Simulation summary

With ωB97M-V//r2SCAN+rVV10, we obtain for tetrakis(dimethylamido)hafnium adsorbed on amorphous InGaZnO4 film surface with an areal OH density of 6.9/nm² (1.16 nm² supercell) (remark: not checked against measurements; a lower, reacted state exists; one patch of a glass that a learned potential made; the slab has a lower form) a molecular adsorption energy (negative if bound) of -2.78 eV.

Calculations on a two-atom system of uncharged Li and Ar in free space (lowest-energy spin-unrestricted solution found) with scalar-relativistic r2SCAN yield a ⟨S^2⟩ at 0.05 Å separation of 3.75, a ⟨S^2⟩ at 0.07 Å separation of 3.75, a ⟨S^2⟩ at 0.1 Å separation of 3.75, a ⟨S^2⟩ at 0.125 Å separation of 3.75, a ⟨S^2⟩ at 0.15 Å separation of 0.75 and a ⟨S^2⟩ at 0.2 Å separation of 0.75.

Calculations on Ag on Ge's site in diamond-cubic Ge (Fd-3m) (net spin 1 μB at charge 0 and 2 μB at charge -1) with HISS (remark: the spin is unsure; such values missed their lab check) yield a 0 K emission peak width (FWHM) for capture of a CBM electron by the 0 charge state of 0.05 eV and an emission linewidth at 0 K for hole capture by the -1 charge state of 0.06 eV.

Calculations on (Zn, V) co-doped layered hexagonal AlN with 16.7% Zn and 8.33% V on the cation sites, layers held flat (cell and ions relaxed to zero stress, single Al36Zn8V4N48 SQS cell) with PBEsol (remark: not checked against measurements; a structure has almost no gap, so the k-mesh may be too coarse) yield an energy above the wurtzite phase of 189.5 meV per formula unit.

With harmonic transition-state theory on RPBE//rev-vdW-DF2, we obtain for the reaction TiCl4* + AlH3* → AlH3Cl* + TiCl3* on Al-terminated γ-TiAl(110) (remark: a bond is so stretched that an adsorbate may be little more than its pieces; may include the slab's own magnetism) a log₁₀(k_−1/s⁻¹), reverse step, per site with θ = 1 for each reacting adsorbate, T = 300 °C of 4.3.

With ωB97M-V//ωB97X-D3(BJ), we obtain for the gas-phase dissociation POCl2 → PCl2 + O (remark: not checked against measurements) a bond dissociation energy at 0 K of 4.78 eV.

Calculations on C at the N position adjacent to the N vacancy (C_N–V_N) in β-trisilicon tetranitride (#176) (charge +1, spin 1/2, on the N site with 3 Si at a mean 1.74 Å and the N site with 3 Si at a mean 1.74 Å, about C1 symmetry, nucleus: N with 3 Si at 1.73 to 1.74 Å, 2.89 Å from the atom with the most spin) with r2SCAN on HSE06 geometries (remark: this charge is never the stable one) yield a quadrupolar coupling constant C_Q for nitrogen-14 of -2.20 MHz and a spin density integrated over the atom's Voronoi cell of 0.022 electrons.

Calculations on an anatase TiO2/SiO2 (001) superlattice (periodic 2/2 stack of cation planes, vanishing stress tensor, sp. gr. P21/m) with r2SCAN+rVV10 (remark: not checked against measurements) yield an O-projected weight of the valence band edge of 0.94, a Ti-projected weight of the valence band edge of 0.06 and a Ti character of the CBM of 0.98.

Calculations on Zr on Hf's site next to interstitial N in monoclinic HfO2 (P21/c) (charge -1, at a 3-fold site of O, C1 symmetry, local vibrational mode: the only one, mainly a stretch of O-N) with RPBE at r2SCAN's lattice (remark: its lab check passed, but had no case like this) yield a harmonic vibrational frequency of 852 1/cm.

Calculations on an In atom (bonded to 6 O; 3.54 Å from the defect) at an O vacancy (charge 0; the missing O was bonded to 3 In and 1 Ga; nearest metals In at 1.7 Å, Ga at 1.7 Å, In at 2.6 Å, In at 2.8 Å and In at 3.5 Å) in amorphous In-Ga-Zn-O (In:Ga:Zn = 3:1:1) with HSE06 on r2SCAN geometries (remark: such values missed their lab check, which had only other elements; a learned potential made the glass) yield a ¹¹⁵In quadrupolar coupling constant C_Q of -153 MHz.

With rev-vdW-DF2, we obtain for the decomposition of Si3H8* into SiH3SiH2* + SiH3* on the Si-terminated (021) facet of TiSi2 in the C49 structure (cell axes a < c < b) (remark: not checked against measurements; an adsorbate has partly split) an energy of reaction with all species adsorbed separately of -1.17 eV.

Calculations on a single vacancy adjacent to the O interstitial (V_Si–O_i) in diamond cubic elemental silicon (#227) (charge +1, spin 1/2, about C2v symmetry, nucleus: Si with 4 Si at 2.35 Å, 3.86 Å from the atom with the most spin, mean of 2 alike) with DD-PBE0 on HSE06 geometries yield a spin density integrated over the atom's Voronoi cell of 0.002 electrons.

With RPBE on rescaled r2SCAN geometries, we obtain for a freestanding NW (wire axis ∥ [100], D = 1.21 nm) of elemental rhodium (Rh) (#225) (32 atoms/cell) (remark: not checked against measurements) a formation energy per atom relative to the parent bulk crystal at 0 K of 0.654 eV per atom and an excess energy per unit nominal surface area at 0 K of 2.25 J/m².

With ωB97X-D3(BJ), we obtain for the homogeneous gas reaction MoF5 + SiH2 → Mo(SiH2F)F4 (bond insertion) a Mo–F interatomic distance for the bond that reacts in the first reactant of 1.81 Å, a Mo–F Mayer bond order in the first reactant (reacting bond) of 0.96 and a Hirshfeld charge of Mo in the first reactant of 1.08 e.

With PBE0-D3(BJ), we obtain for gaseous Ni(nacnac)2 (nacnac: N,N'-dimethyl-2,4-pentanediiminato) an E_BS − E_T (broken-symmetry singlet vs triplet) of 35.3 kJ/mol.

With r2SCAN+rVV10, we obtain for ZnMe2 adsorbed on hydroxylated anatase TiO2(001), with 4.7 terminal OH per nm² (coverage 0.78 per nm², intact) (remark: the real surface's reconstruction is left out) a length of the shortest adsorbate-to-surface Zn-O bond of 2.55 Å and a largest adsorption-induced change in Zn-C bond length of 0.030 Å.

Calculations on an O atom (bonded to 1 In and 2 Ga; 3.32 Å from the defect) at an O vacancy (charge 0; the missing O was bonded to 3 In and 1 Ga; nearest metals In at 1.3 Å, Ga at 2.0 Å, In at 2.4 Å, In at 2.5 Å and Zn at 3.1 Å) in amorphous In-Ga-Zn-O (In:Ga:Zn = 1:2:1) with r2SCAN (remark: such values missed their lab check; a learned potential made the glass) yield a ¹⁷O C_Q of 5.55 MHz and an EFG asymmetry parameter η of 0.31.

With ωB97M-V//ωB97X-D3(BJ), we obtain for ion-pair production in the gas phase (e + CH2CN → CHCN⁺ + H⁻ + e) (parent molecule: cyanomethyl radical) (remark: not checked against measurements) a thermochemical threshold at 0 K of 14.25 eV.

With RPBE//rev-vdW-DF2, we obtain for the reaction MoI* → Mo* + I* on Mo(111) (remark: this method puts whole depositions too far uphill) an energy of reaction with all species adsorbed separately of -0.13 eV.

With HSE06+D3(BJ)//r2SCAN+rVV10, we obtain for atomic Pt on a single HfS2 sheet (1T polytype, isolated adatom) (incl. any reaction with the surface) (remark: the same calculation in r2SCAN+rVV10 missed its lab check; it reacts with the surface, and a lower structure may well be missing) an E_bind vs. free atom (> 0 if bound) of 4.47 eV.

Calculations on an In atom (with a share of the trapped electrons; neighbours O at 2.13, 2.18, 2.19 and 2.32 Å; nearest metal In at 2.72 Å; 3.2 Å from the defect) at interstitial H (charge -1; as a hydroxyl; nearest metals Zn at 2.4 Å, Ga at 2.5 Å, Zn at 3.0 Å, In at 3.2 Å and Ga at 3.3 Å) in amorphous In-Ga-Zn oxide (In:Ga:Zn = 4:2:3) with HSE06 on r2SCAN geometries (remark: such values missed their lab check, which had only other elements; a learned potential made the glass; it may ionize in a larger cell; metals trap two of the electrons, and in HSE06 such forms are almost never as stable as charge +1; includes a lasting rearrangement of the glass) yield a ¹¹⁵In quadrupolar coupling constant C_Q of 369 MHz and an EFG asymmetry parameter η of 0.83.

With HSE06-D3(BJ)//r2SCAN+rVV10, we obtain for the reaction O-H* + HfI4 → O-HfI3* + HI on amorphous Al2O3 film surface with an areal OH density of 7.2/nm² (1.11 nm² supercell) (remark: r2SCAN+rVV10 missed its lab check on barriers; a higher saddle may lie on the way; a lower path may exist; includes a surface proton's move; one patch of a glass that a learned potential made; other bonds change too; the slab has a lower form) an activation barrier from the adsorbed state of 1.12 eV.

Calculations on Hf3Ge2 (#127) (r2SCAN-relaxed structure) with PBEsol + Boltzmann transport with a constant relaxation time (remark: the same calculation in r2SCAN missed its lab check on Hall coefficients for a constant mean free path; a component's sign depends on the scattering that is assumed) yield an ordinary Hall coefficient for B ∥ a and ω_cτ ≪ 1 at 295 K (R_H < 0 for electrons) of 0.949 ×10⁻¹⁰ m³/C, a normal Hall coefficient at 295 K in a weak magnetic field parallel to c (negative for n-type conduction) of 2.66 ×10⁻¹⁰ m³/C and an ordinary Hall coefficient R_0 in the weak-field limit at 295 K, averaged over directions (negative for electron-like carriers) of 1.52 ×10⁻¹⁰ m³/C.

Calculations on gaseous TiCl2(OH)2 (name: dichlorodihydroxotitanium) with binary-encounter-Bethe (BEB) theory on Hartree-Fock orbitals with an ωB97M-V threshold (remark: not checked against measurements; Hartree-Fock's electronic state may differ from DFT's) yield a Maxwellian electron-impact ionization rate coefficient at T_e = 2 eV of 1.4e-16 m³/s, a Maxwellian electron-impact ionization rate coefficient at T_e = 3 eV of 1.6e-15 m³/s, a Maxwellian electron-impact ionization rate coefficient at T_e = 5 eV of 1.3e-14 m³/s and a Maxwellian electron-impact ionization rate coefficient at T_e = 10 eV of 7.6e-14 m³/s.

Calculations on an O atom (bonded to 1 Ga and 3 Zn; 3.00 Å from the defect) at an O vacancy (charge +2; the missing O was bonded to 1 In, 1 Ga and 2 Zn; nearest metals Ga at 1.9 Å, In at 2.4 Å, Zn at 2.4 Å, Zn at 2.9 Å and Zn at 3.0 Å) in amorphous In-Ga-Zn-O (In:Ga:Zn = 3:1:2) with r2SCAN (remark: such values missed their lab check; a learned potential made the glass; includes a lasting rearrangement of the glass) yield a ¹⁷O C_Q of 3.64 MHz and an EFG asymmetry parameter η of 0.61.

With PBE0-D3(BJ), we obtain for the gas-phase reaction Cu(acac) + H2O → Cu(OH) + Hacac (acac: acetylacetonato) (remark: not checked against measurements) a reaction enthalpy ΔH_r at T = 298 K of 108.4 kJ/mol and a reaction entropy at a temperature of 298 K and a pressure of 1 bar of 34 J/(mol K).

With PBEsol, we obtain for the solute Sn on the (0001) surface of Ru (P63/mmc) (unreconstructed, with the B step (close-packed, with a triangular microfacet), on the vicinal (01-19) surface with terraces 10.5 Å wide on average, between A and B steps in turn, one Sn per 8.1 Å of step, with Sn as an adatom on the terrace, in an hcp hollow) a perpendicular distance d_⊥ above the bulk-terminated terrace of 2.10 Å and a closest Sn-Ru contact of 2.68 Å.

With LDA, we obtain for perovskite SrHfO3 with 2 Y for Hf and 1 O vacancy in 8 formula units (lowest arrangement found, stress-free, space group Pm, pseudocubic axes a ≤ b ≤ c, single domain at 0 K and fixed strain) (remark: not checked against measurements) an effective dielectric constant along the a axis over a ±1 MV/cm field range of 33.4, a ΔP_a at E = 1 MV/cm of 2.87 μC/cm² and a stored energy density at 1 MV/cm along a of 1.44 J/cm³.

Calculations on interstitial oxygen in amorphous gallium zinc oxide (Ga:Zn = 5:1) (at a site where it rests at charge 0 as a peroxide ion, with O bonded to Ga at 1.84 Å, and O bonded to Ga at 1.87 Å, Ga at 1.93 Å) with HISS (remark: a learned potential made the glass; not checked against measurements, and a related check on crystals missed; a single hole may be bound too weakly; one site in one model; a lower form of another sort isn't counted) yield an effective electron–electron correlation energy U of -0.67 eV.

Calculations on Lu-substituted polar orthorhombic ZrO2 with Lu on 6.25% of cation sites and 1.56% of the O sites vacant to compensate it ((001) film with ε_xx = ε_yy = 0% in the film plane, one quasirandom Zr30Lu2O63 supercell, monodomain, index 1 for the long axis, index 3 for the polarization direction relative to fluorite) with r2SCAN (remark: not checked against measurements) yield an e33 of -1.24 C/m², an e31 of -1.50 C/m², an e32 of -1.67 C/m², an e15 of -0.23 C/m² and an e24 of 0.71 C/m².

With RPBE//rev-vdW-DF2, we obtain for the reaction Sc(acac)2* → Sc(acac)* + acac* on Sc/Si-terminated ScSi(010) (axes c < a < b) (acac: acetylacetonate) (remark: the program warned about an electronic state; only an estimate, as no saddle converged) an E_a from the adsorbed reactant of 1.88 eV.

Calculations on a two-atom system of uncharged Pd and Cd in free space (zero of energy at infinitely separated atoms, lowest electronic state obtained) with scalar-relativistic r2SCAN (remark: not checked against measurements) yield a two-body interaction energy at 1.4 Å separation of 43.51 eV, a two-body interaction energy at 1.5 Å separation of 27.69 eV, a two-body interaction energy at 1.6 Å separation of 17.21 eV, a two-body interaction energy at 1.8 Å separation of 5.855 eV, a two-body interaction energy at 2 Å separation of 1.143 eV and a two-body interaction energy at 2.2 Å separation of -0.648 eV.